| compound | space group | theory | density [g/cc] | E_compound − E_competing phases [meV/atom] | cohesive energy [eV per atom] |
|---|---|---|---|---|---|
| GaRuNbO6 | Pnc2 | r2SCAN | 6.23 | 88 | 5.64 |